Relaxed structures from a DFT study of Bi at the Σ5 (001) twist grain boundary in fcc Cu

They can include metastable forms and reference structures, such as a clean host or a free molecule. Learned potentials proposed many of the starting structures, and made any amorphous part.

A periodic cell (BiCu149), relaxed in r2SCAN with the first 20 atoms held:
150
Lattice="5.6536 5.6536 0 -5.6536 5.6536 0 -2.8221 -0.5261 27.4167" pbc="T T T"
Cu 0.778 2.521 0.184
Cu -0.217 4.824 0.183
Cu -3.695 6.005 0.18
Cu 1.959 6.004 0.18
Cu -1.391 6.999 0.187
Cu 4.263 6.999 0.187
Cu 0.778 8.175 0.184
Cu -0.217 10.479 0.183
Cu -1.39 2.632 25.441
Cu -3.695 3.625 25.447
Cu -5.87 4.803 25.442
Cu -0.216 4.804 25.442
Cu -4.876 7.107 25.445
Cu 0.778 7.106 25.445
Cu -1.39 8.286 25.441
Cu -3.695 9.279 25.447
Cu -2.543 0.307 25.665
Cu -2.543 5.96 25.665
Cu -5.37 3.142 27.379
Cu 0.284 3.142 27.379
Cu -0.875 3.118 1.91
Cu -4.216 4.23 1.908
Cu 1.437 4.229 1.907
Cu -1.99 5.344 1.908
Cu 3.664 5.344 1.909
Cu -3.101 7.657 1.908
Cu 2.552 7.656 1.911
Cu -0.876 8.772 1.909
Cu 0.283 0.847 1.972
Cu 0.283 6.499 1.973
Cu -1.422 1.413 3.702
Cu 0.848 2.552 3.701
Cu -2.546 3.676 3.712
Cu 3.106 3.673 3.712
Cu -0.285 4.797 3.7
Cu -3.667 5.937 3.702
Cu 1.986 5.934 3.702
Cu -1.424 7.068 3.701
Cu 0.845 8.206 3.702
Cu -0.285 10.451 3.701
Cu 0.28 0.848 5.474
Cu -0.847 3.108 5.482
Cu -4.243 4.245 5.482
Cu 1.41 4.242 5.485
Cu -1.978 5.371 5.485
Cu 3.674 5.368 5.483
Cu 0.277 6.501 5.471
Cu -3.114 7.634 5.49
Cu 2.54 7.633 5.478
Cu -0.852 8.763 5.485
Cu -1.418 1.408 7.253
Cu 0.841 2.543 7.264
Cu -2.542 3.673 7.254
Cu -0.284 4.807 7.265
Cu -3.677 5.937 7.262
Cu 1.97 5.942 7.253
Cu -1.413 7.069 7.263
Cu 0.846 8.203 7.252
Cu -2.548 9.333 7.265
Cu -0.285 10.461 7.264
Cu -0.868 3.094 9.038
Cu -4.227 4.228 9.036
Cu 1.4 4.249 9.038
Cu -1.973 5.367 9.037
Cu 3.654 5.388 9.038
Cu -5.383 6.494 9.039
Cu 0.294 6.521 9.038
Cu -3.113 7.634 9.037
Cu 2.54 7.635 9.034
Cu -0.844 8.774 9.039
Cu 0.799 2.534 10.792
Cu -5.942 4.808 10.8
Cu -0.289 4.809 10.799
Cu -3.666 5.895 10.79
Cu -1.372 7.083 10.793
Cu -2.56 9.376 10.792
Cu -1.466 1.398 10.862
Cu -2.531 3.635 10.86
Cu 1.956 5.983 10.861
Cu 0.891 8.218 10.861
Cu -0.772 3.057 12.627
Cu -4.188 4.328 12.626
Cu 3.61 5.291 12.631
Cu 0.199 6.563 12.629
Cu 1.286 4.439 12.671
Cu -1.865 5.178 12.676
Cu -5.577 6.389 12.675
Cu -0.65 8.885 12.676
Cu -3.114 1.988 12.862
Bi -3.113 7.639 12.874
Cu -5.939 4.82 14.639
Cu -0.283 4.823 14.638
Cu -1.454 2.529 14.827
Cu -3.641 3.655 14.825
Cu 3.076 5.996 14.826
Cu 0.884 7.121 14.824
Cu 2.006 3.752 14.902
Cu -2.572 5.896 14.907
Cu -4.869 7.112 14.902
Cu -1.36 8.189 14.907
Cu -0.861 0.857 16.602
Cu -3.112 1.998 16.64
Cu 0.26 3.163 16.594
Cu -1.969 4.245 16.602
Cu -4.278 5.367 16.594
Cu 1.401 5.402 16.599
Cu -0.827 6.486 16.595
Cu -3.113 7.652 16.628
Cu 0.294 8.793 16.601
Cu -1.946 9.936 16.597
Cu -2.543 0.299 18.388
Cu -1.41 2.567 18.39
Cu -3.68 3.696 18.39
Cu 1.977 3.7 18.372
Cu -5.937 4.825 18.394
Cu -0.283 4.824 18.393
Cu -2.547 5.948 18.37
Cu -4.815 7.088 18.372
Cu 0.842 7.084 18.389
Cu -1.407 8.216 18.371
Cu -3.112 7.651 20.141
Cu -0.847 0.87 20.159
Cu -3.112 1.997 20.157
Cu -5.373 3.128 20.168
Cu 0.286 3.128 20.167
Cu -1.978 4.261 20.158
Cu -4.24 5.392 20.156
Cu 1.413 5.387 20.158
Cu -0.853 6.523 20.156
Cu -1.979 9.909 20.155
Cu -2.546 0.301 21.923
Cu -1.422 2.563 21.934
Cu -3.666 3.695 21.934
Cu -5.936 4.833 21.934
Cu -0.283 4.833 21.934
Cu -2.546 5.958 21.923
Cu -4.802 7.08 21.934
Cu 0.847 7.078 21.934
Cu -1.425 8.215 21.935
Cu -3.665 9.345 21.934
Cu -3.101 1.973 23.722
Cu -5.37 3.128 23.658
Cu 0.284 3.129 23.659
Cu -1.99 4.286 23.721
Cu -4.214 5.4 23.724
Cu 1.439 5.399 23.722
Cu -6.527 6.512 23.719
Cu -0.874 6.511 23.721
Cu -3.1 7.626 23.724
Cu -1.989 9.939 23.722

A periodic cell (BiCu149), relaxed in r2SCAN with the first 20 atoms held:
150
Lattice="5.6536 5.6536 0 -5.6536 5.6536 0 -2.8221 -0.5261 27.4167" pbc="T T T"
Cu 0.778 2.521 0.184
Cu -0.217 4.824 0.183
Cu -3.695 6.005 0.18
Cu 1.959 6.004 0.18
Cu -1.391 6.999 0.187
Cu 4.263 6.999 0.187
Cu 0.778 8.175 0.184
Cu -0.217 10.479 0.183
Cu -1.39 2.632 25.441
Cu -3.695 3.625 25.447
Cu -5.87 4.803 25.442
Cu -0.216 4.804 25.442
Cu -4.876 7.107 25.445
Cu 0.778 7.106 25.445
Cu -1.39 8.286 25.441
Cu -3.695 9.279 25.447
Cu -2.543 0.307 25.665
Cu -2.543 5.96 25.665
Cu -5.37 3.142 27.379
Cu 0.284 3.142 27.379
Cu -0.876 3.118 1.909
Cu -4.216 4.23 1.907
Cu 1.439 4.229 1.907
Cu -1.99 5.345 1.908
Cu 3.664 5.344 1.908
Cu -3.102 7.656 1.91
Cu 2.552 7.657 1.91
Cu -0.876 8.772 1.909
Cu 0.283 0.847 1.973
Cu 0.283 6.501 1.971
Cu -1.423 1.414 3.702
Cu 0.847 2.553 3.7
Cu -2.546 3.675 3.711
Cu 3.107 3.675 3.712
Cu -0.285 4.797 3.697
Cu -3.668 5.935 3.702
Cu 1.985 5.936 3.7
Cu -1.423 7.067 3.7
Cu 0.846 8.206 3.701
Cu -0.285 10.451 3.7
Cu 0.28 0.849 5.471
Cu -0.849 3.112 5.482
Cu -4.242 4.243 5.482
Cu 1.408 4.244 5.482
Cu -1.977 5.37 5.482
Cu 3.674 5.371 5.483
Cu 0.278 6.5 5.472
Cu -3.113 7.633 5.482
Cu 2.54 7.634 5.482
Cu -0.851 8.762 5.482
Cu -1.415 1.415 7.254
Cu 0.843 2.549 7.257
Cu -2.544 3.678 7.259
Cu -0.285 4.809 7.274
Cu -3.678 5.938 7.254
Cu 1.97 5.939 7.257
Cu -1.415 7.063 7.257
Cu 0.843 8.197 7.255
Cu -2.549 9.331 7.257
Cu -0.284 10.462 7.256
Cu -0.85 3.104 9.046
Cu -4.241 4.241 9.029
Cu 1.416 4.245 9.046
Cu -1.991 5.373 9.046
Cu 3.667 5.377 9.028
Cu -5.372 6.507 9.029
Cu 0.278 6.512 9.048
Cu -3.114 7.634 9.024
Cu 2.54 7.635 9.023
Cu -0.855 8.762 9.029
Cu -1.429 1.405 10.82
Cu 0.879 2.525 10.824
Cu -2.571 3.643 10.825
Cu -5.943 4.81 10.781
Cu -0.288 4.81 10.791
Cu -3.694 5.95 10.821
Cu 1.998 5.976 10.825
Cu -1.454 7.093 10.827
Cu 0.855 8.215 10.819
Cu -2.536 9.321 10.818
Cu -0.824 3.057 12.517
Cu 1.464 4.27 12.513
Cu -2.045 5.348 12.52
Cu 0.256 6.566 12.515
Cu -4.286 4.278 12.596
Cu 3.705 5.337 12.599
Cu -5.414 6.468 12.599
Cu -0.817 8.806 12.598
Cu -3.111 1.986 12.786
Cu -3.116 7.64 12.787
Bi -0.284 4.824 14.547
Cu -5.939 4.821 14.566
Cu 2.177 3.581 14.747
Cu 0.962 7.284 14.748
Cu -1.531 2.372 14.756
Cu -3.596 3.751 14.797
Cu 3.03 5.905 14.796
Cu -2.739 6.072 14.755
Cu -4.862 7.168 14.792
Cu -1.361 8.134 14.798
Cu -0.866 0.824 16.562
Cu -3.112 1.999 16.625
Cu 0.27 3.086 16.63
Cu -2.025 4.273 16.632
Cu -4.287 5.409 16.562
Cu 1.456 5.379 16.63
Cu -0.837 6.565 16.633
Cu -3.111 7.653 16.623
Cu 0.3 8.828 16.563
Cu -1.936 9.897 16.562
Cu -2.53 0.288 18.384
Cu -1.421 2.558 18.383
Cu -3.692 3.709 18.386
Cu 1.985 3.686 18.383
Cu -5.937 4.825 18.388
Cu -0.283 4.825 18.385
Cu -2.554 5.964 18.383
Cu -4.823 7.073 18.385
Cu 0.854 7.095 18.384
Cu -1.398 8.234 18.385
Cu -0.853 0.868 20.165
Cu -3.111 1.999 20.153
Cu -5.368 3.132 20.175
Cu 0.281 3.127 20.164
Cu -1.981 4.262 20.155
Cu -4.243 5.393 20.166
Cu 1.415 5.388 20.154
Cu -0.848 6.526 20.154
Cu -3.112 7.652 20.153
Cu -1.975 9.91 20.165
Cu -2.547 0.303 21.926
Cu -1.423 2.565 21.935
Cu -3.664 3.695 21.938
Cu -5.937 4.833 21.941
Cu -0.283 4.833 21.93
Cu -2.544 5.957 21.924
Cu -4.805 7.082 21.937
Cu 0.849 7.078 21.934
Cu -1.423 8.215 21.937
Cu -3.668 9.348 21.935
Cu -3.1 1.973 23.723
Cu -5.37 3.128 23.66
Cu 0.284 3.131 23.66
Cu -1.988 4.286 23.722
Cu -4.213 5.4 23.724
Cu 1.438 5.4 23.723
Cu -6.527 6.513 23.721
Cu -0.873 6.51 23.721
Cu -3.101 7.627 23.723
Cu -1.991 9.94 23.722

A periodic cell (BiCu149), relaxed in r2SCAN with the first 20 atoms held:
150
Lattice="5.6536 5.6536 0 -5.6536 5.6536 0 -2.8221 -0.5261 27.4167" pbc="T T T"
Cu 0.778 2.521 0.184
Cu -0.217 4.824 0.183
Cu -3.695 6.005 0.18
Cu 1.959 6.004 0.18
Cu -1.391 6.999 0.187
Cu 4.263 6.999 0.187
Cu 0.778 8.175 0.184
Cu -0.217 10.479 0.183
Cu -1.39 2.632 25.441
Cu -3.695 3.625 25.447
Cu -5.87 4.803 25.442
Cu -0.216 4.804 25.442
Cu -4.876 7.107 25.445
Cu 0.778 7.106 25.445
Cu -1.39 8.286 25.441
Cu -3.695 9.279 25.447
Cu -2.543 0.307 25.665
Cu -2.543 5.96 25.665
Cu -5.37 3.142 27.379
Cu 0.284 3.142 27.379
Cu -0.875 3.119 1.909
Cu -4.215 4.23 1.907
Cu 1.438 4.231 1.906
Cu -1.989 5.345 1.908
Cu 3.664 5.346 1.907
Cu -3.101 7.658 1.907
Cu 2.553 7.657 1.909
Cu -0.875 8.773 1.908
Cu 0.284 0.848 1.971
Cu 0.284 6.501 1.971
Cu -1.422 1.414 3.699
Cu 0.848 2.555 3.699
Cu -2.545 3.677 3.711
Cu 3.109 3.677 3.71
Cu -0.284 4.799 3.699
Cu -3.667 5.937 3.699
Cu 1.986 5.936 3.699
Cu -1.422 7.069 3.699
Cu 0.847 8.208 3.699
Cu -0.284 10.453 3.698
Cu 0.282 0.851 5.47
Cu -0.847 3.112 5.48
Cu -4.242 4.247 5.481
Cu 1.412 4.245 5.481
Cu -1.978 5.374 5.481
Cu 3.676 5.371 5.481
Cu 0.28 6.504 5.47
Cu -3.112 7.636 5.479
Cu 2.541 7.635 5.478
Cu -0.849 8.765 5.481
Cu -1.414 1.417 7.25
Cu 0.848 2.548 7.257
Cu -2.545 3.68 7.252
Cu -0.282 4.811 7.26
Cu -3.677 5.945 7.257
Cu 1.977 5.941 7.251
Cu -1.416 7.071 7.257
Cu 0.845 8.201 7.25
Cu -2.546 9.331 7.26
Cu -0.283 10.465 7.26
Cu -0.856 3.11 9.031
Cu -4.237 4.241 9.03
Cu 1.414 4.249 9.034
Cu -1.983 5.375 9.033
Cu 3.668 5.383 9.032
Cu -5.376 6.512 9.034
Cu 0.288 6.514 9.033
Cu -3.111 7.639 9.044
Cu 2.542 7.638 9.022
Cu -0.846 8.766 9.033
Cu -1.44 1.429 10.827
Cu 0.84 2.551 10.81
Cu -2.552 3.661 10.826
Cu -5.938 4.813 10.78
Cu -0.285 4.813 10.781
Cu -3.675 5.939 10.808
Cu 1.983 5.966 10.827
Cu -1.408 7.077 10.81
Cu 0.871 8.2 10.827
Cu -2.547 9.341 10.81
Cu -0.833 3.146 12.549
Cu -4.268 4.27 12.548
Cu 3.698 5.36 12.548
Cu 0.262 6.484 12.549
Cu -3.11 7.641 12.537
Cu 1.4 4.31 12.602
Cu -1.97 5.321 12.602
Cu -5.436 6.5 12.602
Cu -0.786 8.784 12.603
Cu -3.113 1.989 12.785
Cu 0.835 2.559 14.261
Cu -3.683 5.939 14.261
Cu -1.405 7.073 14.263
Cu -2.54 9.349 14.261
Cu -5.939 4.819 14.525
Cu -0.284 4.818 14.527
Cu -1.525 2.604 14.764
Cu -3.725 3.58 14.762
Cu 3.155 6.056 14.762
Cu 0.956 7.033 14.762
Bi -3.111 7.647 16.328
Cu -0.795 0.952 16.504
Cu 0.124 3.276 16.544
Cu -2.07 4.312 16.502
Cu -4.392 5.229 16.545
Cu 1.5 5.329 16.502
Cu -0.692 6.365 16.544
Cu 0.223 8.689 16.499
Cu -1.83 10.065 16.545
Cu -3.112 1.994 16.596
Cu -2.514 0.322 18.363
Cu -1.437 2.592 18.364
Cu -3.709 3.667 18.363
Cu 1.98 3.744 18.392
Cu -5.937 4.822 18.401
Cu -0.283 4.821 18.4
Cu -2.55 5.897 18.389
Cu -4.866 7.09 18.39
Cu 0.867 7.054 18.363
Cu -1.358 8.212 18.391
Cu -3.113 7.65 20.144
Cu -0.858 0.881 20.167
Cu -3.113 1.996 20.157
Cu -5.363 3.114 20.177
Cu 0.281 3.133 20.169
Cu -1.992 4.248 20.166
Cu -4.248 5.388 20.157
Cu 1.426 5.396 20.166
Cu -0.849 6.515 20.158
Cu -1.972 9.911 20.158
Cu -2.542 0.302 21.932
Cu -1.425 2.566 21.944
Cu -3.67 3.692 21.943
Cu -5.937 4.833 21.934
Cu -0.284 4.831 21.935
Cu -2.548 5.955 21.923
Cu -4.806 7.08 21.936
Cu 0.849 7.073 21.943
Cu -1.423 8.213 21.935
Cu -3.665 9.346 21.935
Cu -3.101 1.971 23.727
Cu -5.372 3.129 23.661
Cu 0.285 3.129 23.66
Cu -1.99 4.288 23.725
Cu -4.216 5.4 23.724
Cu 1.44 5.397 23.726
Cu -6.526 6.511 23.724
Cu -0.875 6.51 23.721
Cu -3.101 7.626 23.721
Cu -1.988 9.938 23.721

A periodic cell (BiCu149), relaxed in r2SCAN with the first 20 atoms held:
150
Lattice="5.6536 5.6536 0 -5.6536 5.6536 0 -2.8221 -0.5261 27.4167" pbc="T T T"
Cu 0.778 2.521 0.184
Cu -0.217 4.824 0.183
Cu -3.695 6.005 0.18
Cu 1.959 6.004 0.18
Cu -1.391 6.999 0.187
Cu 4.263 6.999 0.187
Cu 0.778 8.175 0.184
Cu -0.217 10.479 0.183
Cu -1.39 2.632 25.441
Cu -3.695 3.625 25.447
Cu -5.87 4.803 25.442
Cu -0.216 4.804 25.442
Cu -4.876 7.107 25.445
Cu 0.778 7.106 25.445
Cu -1.39 8.286 25.441
Cu -3.695 9.279 25.447
Cu -2.543 0.307 25.665
Cu -2.543 5.96 25.665
Cu -5.37 3.142 27.379
Cu 0.284 3.142 27.379
Cu -0.874 3.12 1.91
Cu -4.215 4.23 1.908
Cu 1.438 4.23 1.908
Cu -1.989 5.344 1.908
Cu 3.663 5.344 1.909
Cu -3.101 7.657 1.909
Cu 2.553 7.657 1.91
Cu -0.874 8.772 1.91
Cu 0.283 0.847 1.973
Cu 0.282 6.499 1.972
Cu -1.422 1.416 3.7
Cu 0.849 2.554 3.701
Cu -2.545 3.675 3.714
Cu 3.105 3.675 3.711
Cu -0.285 4.798 3.705
Cu -3.665 5.935 3.7
Cu 1.985 5.937 3.703
Cu -1.424 7.067 3.702
Cu 0.847 8.204 3.7
Cu -0.284 10.451 3.697
Cu 0.286 0.846 5.466
Cu -0.847 3.109 5.486
Cu -4.244 4.238 5.478
Cu 1.411 4.246 5.487
Cu -1.979 5.369 5.488
Cu 3.676 5.376 5.478
Cu 0.278 6.503 5.476
Cu -3.113 7.633 5.486
Cu 2.541 7.633 5.486
Cu -0.855 8.765 5.478
Cu -1.399 1.405 7.251
Cu 0.851 2.546 7.26
Cu -2.547 3.67 7.262
Cu -0.284 4.808 7.275
Cu -3.687 5.925 7.252
Cu 1.975 5.946 7.26
Cu -1.421 7.067 7.26
Cu 0.831 8.208 7.252
Cu -2.538 9.345 7.253
Cu -0.284 10.462 7.262
Cu -0.846 3.055 9.03
Cu 1.468 4.248 9.031
Cu -2.039 5.37 9.033
Cu 0.276 6.563 9.034
Cu -3.112 7.635 9.021
Cu 2.541 7.635 9.02
Cu -4.269 4.212 9.058
Cu 3.696 5.404 9.057
Cu -5.342 6.483 9.059
Cu -0.881 8.788 9.058
Cu -5.94 4.811 10.825
Cu -1.325 1.477 10.919
Cu 1.001 2.392 10.877
Cu -2.708 3.525 10.877
Cu -3.622 5.849 10.921
Cu 2.136 6.094 10.877
Cu -1.574 7.23 10.879
Cu 0.753 8.145 10.922
Cu -2.604 9.426 10.918
Bi -0.286 4.811 11.089
Cu -4.357 4.198 12.66
Cu 3.782 5.428 12.66
Cu -5.325 6.399 12.659
Cu -0.904 8.882 12.658
Cu -3.111 1.989 12.896
Cu -3.115 7.642 12.896
Cu 0.279 3.109 13.156
Cu -1.996 4.249 13.155
Cu 1.418 5.389 13.156
Cu -0.856 6.522 13.156
Cu -5.941 4.819 14.637
Cu -1.429 2.497 14.817
Cu 2.037 3.678 14.814
Cu -2.609 5.96 14.818
Cu 0.855 7.144 14.816
Cu -3.657 3.664 14.872
Cu -0.288 4.818 14.88
Cu 3.086 5.978 14.871
Cu -4.783 7.099 14.871
Cu -1.443 8.19 14.871
Cu -0.845 0.841 16.59
Cu -3.113 1.994 16.635
Cu 0.279 3.119 16.606
Cu -1.986 4.255 16.609
Cu -4.266 5.378 16.59
Cu 1.415 5.385 16.606
Cu -0.849 6.521 16.607
Cu -3.113 7.648 16.635
Cu 0.273 8.8 16.589
Cu -1.96 9.916 16.588
Cu -1.411 2.557 18.381
Cu -3.684 3.694 18.383
Cu 1.979 3.693 18.381
Cu -5.938 4.82 18.391
Cu -0.283 4.82 18.372
Cu -2.549 5.948 18.38
Cu 3.113 5.947 18.381
Cu -4.814 7.077 18.383
Cu 0.841 7.087 18.381
Cu -1.41 8.221 18.382
Cu -0.85 0.867 20.16
Cu -3.113 1.995 20.151
Cu -5.373 3.126 20.169
Cu 0.282 3.128 20.164
Cu -1.976 4.256 20.153
Cu -4.241 5.385 20.159
Cu 1.41 5.386 20.153
Cu -0.85 6.518 20.153
Cu -3.112 7.649 20.15
Cu -1.98 9.912 20.159
Cu -2.548 0.301 21.923
Cu -1.423 2.562 21.934
Cu -3.666 3.692 21.933
Cu -5.937 4.831 21.936
Cu -0.283 4.831 21.934
Cu -2.545 5.955 21.923
Cu -4.805 7.078 21.933
Cu 0.847 7.076 21.934
Cu -1.423 8.213 21.934
Cu -3.668 9.346 21.934
Cu -3.1 1.972 23.722
Cu -5.37 3.128 23.659
Cu 0.284 3.128 23.659
Cu -1.989 4.285 23.722
Cu -4.214 5.4 23.723
Cu 1.439 5.399 23.723
Cu -6.528 6.511 23.72
Cu -0.874 6.511 23.721
Cu -3.101 7.626 23.722
Cu -1.99 9.938 23.721

A periodic cell (BiCu149), relaxed in r2SCAN with the first 20 atoms held:
150
Lattice="5.6536 5.6536 0 -5.6536 5.6536 0 -2.8221 -0.5261 27.4167" pbc="T T T"
Cu 0.778 2.521 0.184
Cu -0.217 4.824 0.183
Cu -3.695 6.005 0.18
Cu 1.959 6.004 0.18
Cu -1.391 6.999 0.187
Cu 4.263 6.999 0.187
Cu 0.778 8.175 0.184
Cu -0.217 10.479 0.183
Cu -1.39 2.632 25.441
Cu -3.695 3.625 25.447
Cu -5.87 4.803 25.442
Cu -0.216 4.804 25.442
Cu -4.876 7.107 25.445
Cu 0.778 7.106 25.445
Cu -1.39 8.286 25.441
Cu -3.695 9.279 25.447
Cu -2.543 0.307 25.665
Cu -2.543 5.96 25.665
Cu -5.37 3.142 27.379
Cu 0.284 3.142 27.379
Cu -0.883 3.107 1.908
Cu -4.222 4.217 1.907
Cu 1.432 4.218 1.906
Cu -1.997 5.332 1.906
Cu 3.658 5.332 1.906
Cu -3.108 7.644 1.909
Cu 2.545 7.644 1.91
Cu -0.881 8.76 1.908
Cu 0.277 0.834 1.971
Cu 0.277 6.488 1.972
Cu -1.435 1.389 3.698
Cu 0.834 2.529 3.697
Cu -2.559 3.652 3.71
Cu 3.095 3.651 3.709
Cu -0.298 4.773 3.697
Cu -3.68 5.911 3.699
Cu 1.973 5.911 3.7
Cu -1.436 7.043 3.699
Cu 0.834 8.184 3.7
Cu -0.297 10.428 3.697
Cu 0.26 0.814 5.471
Cu -0.867 3.072 5.48
Cu -4.263 4.211 5.481
Cu 1.392 4.205 5.478
Cu -1.997 5.334 5.48
Cu 3.657 5.335 5.482
Cu 0.26 6.466 5.465
Cu -3.134 7.598 5.479
Cu 2.524 7.6 5.478
Cu -0.869 8.731 5.479
Cu 1.945 5.893 7.244
Cu -1.439 7.019 7.246
Cu 0.82 8.156 7.244
Cu -1.44 1.366 7.258
Cu 0.818 2.498 7.262
Cu -2.566 3.633 7.254
Cu -0.306 4.758 7.259
Cu -3.705 5.895 7.256
Cu -2.575 9.282 7.254
Cu -0.31 10.419 7.267
Cu -0.887 3.046 9.04
Cu -4.257 4.186 9.03
Cu 1.379 4.187 9.039
Cu -2.006 5.324 9.027
Cu 3.614 5.317 9.026
Cu 0.256 6.453 9.029
Cu -3.138 7.576 9.03
Cu 2.499 7.579 9.015
Cu -0.881 8.693 9.017
Cu -5.404 6.45 9.05
Cu -5.995 4.703 10.729
Cu -1.535 1.347 10.809
Cu 0.83 2.465 10.818
Cu -2.588 3.599 10.822
Cu -0.331 4.752 10.782
Cu -3.66 5.889 10.828
Cu -1.429 7.02 10.825
Cu 0.846 8.125 10.83
Cu -2.597 9.258 10.818
Cu 1.918 5.9 10.851
Cu -5.54 6.307 12.4
Cu -0.865 3.026 12.539
Cu 1.292 4.215 12.55
Cu -4.276 4.221 12.559
Cu -1.97 5.212 12.624
Cu 3.556 5.222 12.63
Cu 0.177 6.456 12.63
Cu -0.791 8.772 12.576
Cu -2.965 7.596 12.684
Cu -3.154 1.956 12.81
Cu -6.066 4.695 14.538
Cu -0.163 4.864 14.576
Bi -4.807 7.283 14.607
Cu 2.364 3.909 14.65
Cu -1.589 2.787 14.809
Cu -3.739 3.75 14.814
Cu -2.443 5.885 14.849
Cu 3.167 6.166 14.805
Cu 0.931 7.157 14.788
Cu -1.35 8.059 14.768
Cu 1.488 5.427 16.534
Cu -0.87 0.935 16.634
Cu -3.119 2.073 16.642
Cu 0.289 3.283 16.611
Cu -1.973 4.32 16.648
Cu -4.259 5.396 16.608
Cu -0.76 6.498 16.583
Cu -3.011 7.714 16.627
Cu 0.266 8.812 16.572
Cu -1.897 9.98 16.583
Cu -2.529 0.341 18.388
Cu -1.396 2.621 18.398
Cu -3.687 3.733 18.401
Cu 2.017 3.744 18.369
Cu -5.922 4.869 18.394
Cu -0.242 4.873 18.404
Cu -2.524 5.998 18.382
Cu -4.785 7.142 18.368
Cu 0.868 7.113 18.386
Cu -1.372 8.249 18.384
Cu -0.833 0.906 20.157
Cu -3.098 2.03 20.161
Cu -5.36 3.156 20.177
Cu 0.306 3.162 20.169
Cu -1.966 4.295 20.159
Cu -4.228 5.429 20.158
Cu 1.438 5.419 20.169
Cu -0.831 6.551 20.167
Cu -3.093 7.687 20.151
Cu -1.959 9.942 20.161
Cu -2.53 0.325 21.927
Cu -1.41 2.587 21.935
Cu -3.656 3.718 21.936
Cu -5.925 4.856 21.936
Cu -0.272 4.852 21.938
Cu -2.536 5.98 21.926
Cu -4.794 7.102 21.935
Cu 0.86 7.099 21.941
Cu -1.413 8.237 21.941
Cu -3.653 9.368 21.939
Cu -3.094 1.985 23.722
Cu -5.363 3.141 23.66
Cu 0.289 3.14 23.661
Cu -1.984 4.297 23.722
Cu -4.208 5.412 23.725
Cu 1.446 5.411 23.725
Cu -6.52 6.524 23.721
Cu -0.868 6.521 23.721
Cu -3.096 7.637 23.725
Cu -1.982 9.951 23.724
